The reaction O-H* + Ti(NMe2)4 → O-Ti(NMe2)3* + HNMe2 (Ti(NMe2)4 = tetrakis(dimethylamido)titanium) at a full inhibitor layer of bis(dimethylamino)dimethylsilane (bound by SiMe2(NMe2)2 + H* → SiC4H12N* + C2H7N; 2.0 per nm²) on amorphous TiO2 with 4.1 OH per nm² (1.46 nm² cell, gas at 10 Pa) was studied in transition-state theory on optB88-vdW//r2SCAN+rVV10 (remark: not checked against measurements; one patch of a glass that a learned potential made; with estimated vibrations), where its lg(r_net / s⁻¹) per site, competing pathways excluded, T = 150 °C equals 1.0, its lg(r_net / s⁻¹) per site, competing pathways excluded, T = 250 °C equals -0.4 and its lg(r_net / s⁻¹) per site, competing pathways excluded, T = 350 °C equals -1.3.
Within transition-state theory on rev-vdW-DF2//r2SCAN+rVV10, the reaction Hf(OtBu)4 → C16H35HfO4* + H* (by C-H scission; Hf(OtBu)4 = tetrakis(tert-butoxo)hafnium) at a full inhibitor layer of pyridine (bound by pyridine → pyridine*; 2.5 per nm²) on pristine Ru(0001) (1.57 nm² surface unit cell, gas-phase pressure of 10 Pa) (remark: not checked against measurements; assumes that the H is carried off; the inhibitors move aside, over an unknown barrier; with estimated vibrations) is found to have a lg(r_net / s⁻¹) per site, competing pathways excluded, T = 150 °C of -15.5, a lg(r_net / s⁻¹) per site, competing pathways excluded, T = 250 °C of -13.6 and a lg(r_net / s⁻¹) per site, competing pathways excluded, T = 350 °C of -12.3.
Within transition-state theory on rev-vdW-DF2//r2SCAN+rVV10, the reaction C6H6N* + H2O → aniline + OH* at a full inhibitor layer of aniline (bound by aniline → C6H6N* + ½ H2; 2.0 per nm²) on bare W(110) (1.48 nm² cell, gas at 10 Pa) (remark: r2SCAN+rVV10 missed its lab check on layers' densities and losses; a higher saddle may lie on the way; includes a rearrangement of the surface; the saddle covers only part of the step; the top comes before the co-reactant splits) is found to have a lg(r_net / s⁻¹) per site, competing pathways excluded, T = 150 °C of -11.3, a lg(r_net / s⁻¹) per site, competing pathways excluded, T = 250 °C of -7.6, a lg(r_net / s⁻¹) per site, competing pathways excluded, T = 350 °C of -5.2 and a lg(r_net / s⁻¹) per site, competing pathways excluded, T = 450 °C of -3.4.
Within transition-state theory on r2SCAN+rVV10, the reaction MoCl5 → MoCl4* + Cl* at a full inhibitor layer of (dimethylamino)trimethylsilane (bound by SiMe3(NMe2) → SiC3H9* + C2H6N*; 0.7 per nm²) on dried amorphous SiO2, with strained, exposed Si and 1.4 free OH per nm² (1.45 nm² cell, gas at 10 Pa) (remark: not checked against measurements; one patch of a glass that a learned potential made; the product can fall back, so it assumes a further step that takes 1 s; the slab has a lower form; with estimated vibrations) is found to have a lg(r_net / s⁻¹) per site, competing pathways excluded, T = 250 °C of -2.9, a lg(r_net / s⁻¹) per site, competing pathways excluded, T = 400 °C of -4.4 and a lg(r_net / s⁻¹) per site, competing pathways excluded, T = 550 °C of -6.0.
The reaction O-H* + Hf(NMe2)4 → O-Hf(NMe2)3* + HNMe2 (Hf(NMe2)4 = tetrakis(dimethylamido)hafnium) at a full inhibitor layer of aniline (bound by aniline + OH* → C6H6N* + H2O; 2.3 per nm²), less one molecule per cell, on hydroxylated monoclinic ZrO2(-111), with 4.5 bridging OH per nm² (1.33 nm² cell, gas at 10 Pa) was studied in transition-state theory on optB88-vdW//r2SCAN+rVV10 (remark: not checked against measurements; other bonds change too; with estimated vibrations), where its lg(r_net / s⁻¹) per site, competing pathways excluded, T = 150 °C equals 4.1, its lg(r_net / s⁻¹) per site, competing pathways excluded, T = 250 °C equals 4.1 and its lg(r_net / s⁻¹) per site, competing pathways excluded, T = 350 °C equals 4.0.
Within transition-state theory on optB88-vdW//r2SCAN+rVV10, the reaction O-[C3H9Si]* + MoO2Cl2 → O-MoOCl2(O[C3H9Si])* at a full inhibitor layer of (dimethylamino)trimethylsilane (bound by SiMe3(NMe2) + H* → SiC3H9* + C2H7N; 2.7 per nm²), less one molecule per cell, on amorphous MoO₃ with an OH density of 4.1 nm⁻², as a model of native Mo oxide (1.46 nm² surface unit cell, gas-phase pressure of 10 Pa) (remark: not checked against measurements; from a constrained structure, not a true saddle; one patch of a glass that a learned potential made; the product can fall back, so it assumes a further step that takes 1 s; with estimated vibrations) is found to have a lg(r_net / s⁻¹) per site, competing pathways excluded, T = 250 °C of -14.5, a lg(r_net / s⁻¹) per site, competing pathways excluded, T = 400 °C of -13.2 and a lg(r_net / s⁻¹) per site, competing pathways excluded, T = 550 °C of -13.4.
Within transition-state theory on r2SCAN+rVV10, the reaction C3H9OSi* + H2O → C3H10OSi + OH* at a full inhibitor layer of (dimethylamino)trimethylsilane (bound by SiMe3(NMe2) + H* → SiC3H9* + C2H7N; 2.7 per nm²) on a-Al₂O₃ with an OH site density of 7.2 sites/nm² (1.11 nm² surface unit cell, gas-phase pressure of 10 Pa) (remark: this method missed its lab check on layers' densities and losses; a higher saddle may lie on the way; one patch of a glass that a learned potential made; other bonds change too; the slab has a lower form) is found to have a lg(r_net / s⁻¹) per site, competing pathways excluded, T = 150 °C of -4.2, a lg(r_net / s⁻¹) per site, competing pathways excluded, T = 250 °C of -3.3, a lg(r_net / s⁻¹) per site, competing pathways excluded, T = 350 °C of -2.7 and a lg(r_net / s⁻¹) per site, competing pathways excluded, T = 450 °C of -2.2.
The reaction CF3C2H4SH → C3H4F3S* + H* (by S-H scission, with the H going to the surface's N) on bare TiN(100) slab (1.16 nm² surface unit cell, gas-phase pressure of 10 Pa) was studied in transition-state theory on r2SCAN+rVV10 (remark: this method missed its lab check on sticking probabilities; the product can fall back, so it assumes a further step that takes 1 s; with estimated vibrations), where its lg(r_net / s⁻¹) per site, competing pathways excluded, T = 150 °C equals -0.1, its lg(r_net / s⁻¹) per site, competing pathways excluded, T = 250 °C equals -2.8, its lg(r_net / s⁻¹) per site, competing pathways excluded, T = 350 °C equals -4.6 and its lg(r_net / s⁻¹) per site, competing pathways excluded, T = 450 °C equals -5.9.
Within transition-state theory on rev-vdW-DF2//r2SCAN+rVV10, the reaction Si-H* + Mo(PhEt)2 → Si-Mo(PhEt)(PhEt·H)* (Mo(PhEt)2 = bis(ethylbenzene)molybdenum) on Si(100)-(2×1):H with one H per dimer atom (1.18 nm² surface unit cell, gas-phase pressure of 10 Pa) (remark: this method missed its lab check on sticking probabilities; a lower path may exist; a structure isn't fully relaxed; an electron probably moves on adsorption; crowded by its periodic images; the product can fall back, so it assumes a further step that takes 1 s; the saddle may be that of another motion) is found to have a lg(r_net / s⁻¹) per site, competing pathways excluded, T = 150 °C of -17.6, a lg(r_net / s⁻¹) per site, competing pathways excluded, T = 250 °C of -17.1, a lg(r_net / s⁻¹) per site, competing pathways excluded, T = 350 °C of -16.8 and a lg(r_net / s⁻¹) per site, competing pathways excluded, T = 450 °C of -16.5.
Within transition-state theory on rev-vdW-DF2//r2SCAN+rVV10, the reaction Hf(NMe2)4 → C8H23HfN4* + H* (by C-H scission; Hf(NMe2)4 = tetrakis(dimethylamido)hafnium) at a full inhibitor layer of butylphosphonic acid (bound by BuPO3H2 → PC4H10O3* + ½ H2; 5.9 per nm²) on pristine Mo(110) (1.54 nm² surface unit cell, gas-phase pressure of 10 Pa) (remark: not checked against measurements; a surface atom is drawn up, over an unknown barrier; from a constrained structure, not a true saddle; its electronic state is in doubt; the final products' energy is unknown; the inhibitors move aside, over an unknown barrier; with estimated vibrations) is found to have a lg(r_net / s⁻¹) per site, competing pathways excluded, T = 150 °C of -121.1, a lg(r_net / s⁻¹) per site, competing pathways excluded, T = 250 °C of -99.1 and a lg(r_net / s⁻¹) per site, competing pathways excluded, T = 350 °C of -84.2.
Within transition-state theory on rev-vdW-DF2//r2SCAN+rVV10, the reaction [C5H7O2]* + Hf(MeCp)2Me(OMe) → Me* + [C5H7O2]Hf(MeCp)2(OMe)* (Hf(MeCp)2Me(OMe) = methoxo(methyl)bis(methylcyclopentadienyl)hafnium) at a full inhibitor layer of acetylacetone (enol) (bound by Hacac → C5H7O2* + ½ H2; 2.7 per nm²) on pristine Cu(111) (1.48 nm² surface unit cell, gas-phase pressure of 10 Pa) (remark: not checked against measurements; a product has no bond to the surface, and might desorb; from a constrained structure, not a true saddle; the true top may be higher; with estimated vibrations) is found to have a lg(r_net / s⁻¹) per site, competing pathways excluded, T = 150 °C of -10.1, a lg(r_net / s⁻¹) per site, competing pathways excluded, T = 250 °C of -8.8 and a lg(r_net / s⁻¹) per site, competing pathways excluded, T = 350 °C of -7.9.
Within transition-state theory on r2SCAN+rVV10, the reaction Ru(tmm)(CO)3 → C7H5O3Ru* + H* (by C-H scission; Ru(tmm)(CO)3 = tricarbonyl(trimethylenemethane)ruthenium) at a full inhibitor layer of aniline (bound by aniline → C6H6N* + ½ H2; 2.0 per nm²) on pristine Co(0001) (1.47 nm² surface unit cell, gas-phase pressure of 10 Pa) (remark: not checked against measurements; from a constrained structure, not a true saddle; the inhibitors move aside, over an unknown barrier; the top may be a constrained point on the way into the layer; with estimated vibrations) is found to have a lg(r_net / s⁻¹) per site, competing pathways excluded, T = 150 °C of -3.2, a lg(r_net / s⁻¹) per site, competing pathways excluded, T = 250 °C of -2.9 and a lg(r_net / s⁻¹) per site, competing pathways excluded, T = 350 °C of -2.7.
The reaction C4H12NOSi* + H* → C4H13NOSi at a full inhibitor layer of bis(dimethylamino)dimethylsilane (bound by SiMe2(NMe2)2 + H* → SiC4H12N* + C2H7N; 1.7 per nm²) on a-HfO₂ with an OH site density of 6.7 sites/nm² (surface cell area 1.19 nm²) was studied in transition-state theory on r2SCAN+rVV10 (remark: this method missed its lab check on layers' densities and losses; one patch of a glass that a learned potential made), where its lg(r_net / s⁻¹) per site, competing pathways excluded, T = 150 °C equals -11.4, its lg(r_net / s⁻¹) per site, competing pathways excluded, T = 250 °C equals -5.6, its lg(r_net / s⁻¹) per site, competing pathways excluded, T = 350 °C equals -1.7 and its lg(r_net / s⁻¹) per site, competing pathways excluded, T = 450 °C equals 1.2.
The reaction N-H* + SiH3(NiPr2) → N-SiH3* + HNiPr2 (SiH3(NiPr2) = (diisopropylamino)silane) on amorphous Si₃N₄ film surface with NH₂ and NH site densities of 4.3 and 4.3 nm⁻², respectively (1.16 nm² surface unit cell, gas-phase pressure of 10 Pa) was studied in transition-state theory on rev-vdW-DF2//r2SCAN+rVV10 (remark: this method missed its lab check on sticking probabilities; a lower path may exist; its edge-sharing tetrahedra may be unusually reactive; one patch of a glass that a learned potential made; the slab has a lower form), where its lg(r_net / s⁻¹) per site, competing pathways excluded, T = 150 °C equals -8.9, its lg(r_net / s⁻¹) per site, competing pathways excluded, T = 250 °C equals -7.7, its lg(r_net / s⁻¹) per site, competing pathways excluded, T = 350 °C equals -6.8 and its lg(r_net / s⁻¹) per site, competing pathways excluded, T = 450 °C equals -6.1.
Within transition-state theory on optB88-vdW//r2SCAN+rVV10, the reaction BuSH → C4H9S* + H* (by C-H scission; BuSH = butanethiol) on pristine Ir(111) (1.02 nm² surface unit cell, gas-phase pressure of 10 Pa) (remark: r2SCAN+rVV10 missed its lab check on sticking probabilities; assumes that the H is carried off; with estimated vibrations) is found to have a lg(r_net / s⁻¹) per site, competing pathways excluded, T = 150 °C of 3.6, a lg(r_net / s⁻¹) per site, competing pathways excluded, T = 250 °C of 4.3, a lg(r_net / s⁻¹) per site, competing pathways excluded, T = 350 °C of 4.3 and a lg(r_net / s⁻¹) per site, competing pathways excluded, T = 450 °C of 4.2.
The reaction Ru(tmm)(CO)3 → Ru(tmm)(CO)2* + CO* (Ru(tmm)(CO)3 = tricarbonyl(trimethylenemethane)ruthenium) at a full inhibitor layer of (dimethylamino)trimethylsilane (bound by SiMe3(NMe2) → SiC3H9* + C2H6N*; 1.3 per nm²) on pristine C54-TiSi₂(001) (1.57 nm² surface unit cell, gas-phase pressure of 10 Pa) was studied in transition-state theory on rev-vdW-DF2//r2SCAN+rVV10 (remark: not checked against measurements; from a constrained structure, not a true saddle; the inhibitors move aside, over an unknown barrier; the product can fall back, so it assumes a further step that takes 1 s; the slab has a lower form; with estimated vibrations), where its lg(r_net / s⁻¹) per site, competing pathways excluded, T = 150 °C equals -3.8, its lg(r_net / s⁻¹) per site, competing pathways excluded, T = 250 °C equals -6.0 and its lg(r_net / s⁻¹) per site, competing pathways excluded, T = 350 °C equals -7.5.